First-principles data

| Compound | System | Functional | Ir-O distance (bond that the reaction breaks) [Å] | Ir-O Mayer bond order (bond that the reaction breaks) | Al-C distance (bond that the reaction breaks) [Å] | Al-C Mayer bond order (bond that the reaction breaks) | Ir-C distance (bond that the reaction forms) [Å] | Ir-C Mayer bond order (bond that the reaction forms) |
|---|---|---|---|---|---|---|---|---|
| transition state of the gas-phase ligand exchange Ir(acac)(cod) + Al(CH3)3 → Ir(CH3)(cod) + Al(acac)(CH3)2 | singlet path, step 2 of 2; acac: acetylacetonate, cod: 1,5-cyclooctadiene | ωB97X-D3(BJ) | 2.08 | 0.30 | 2.55 | 0.25 | 2.10 | 0.82 |